First-principles data

Calculations on the etch step (*Ge)2SiCl2 + Cl2(g) → (*Ge)SiCl3 + *GeCl (Cl2 breaking the Si-Ge back bond; once the site has reacted with 1 Cl2; Ge in place of three of the site's Si neighbours) on Si(100) 2×1 with both atoms of every dimer bearing one Cl (1.18 nm² slab cell) with HSE06-D3(BJ)//r2SCAN+rVV10 (remark: not checked against measurements; includes the strain of a crowded layer) yield an adsorption energy E_ads prior to reaction, with negative values for exothermic adsorption of -0.22 eV and a reaction energy relative to the separated reactants of -2.42 eV.